DFT results

Within rev-vdW-DF2, the band of the O-H stretch of hydrogen-bonded OH bonded to Si (one mode per cell) at the reacting site before the step Hf-O-H* + Ti(OMe)4 → Hf-O-Ti(OMe)3* + MeOH (earlier: HfCl4 binds at O-H and loses Cl as HCl, then H2O replaces the grafted group's Cl with OH, releasing HCl (three times)) on α-cristobalite SiO2(101) with 4.9 single silanols per nm² (1.6 nm² cell) is found to have an average interatomic distance in the bonds that stretch of 0.994 angstrom.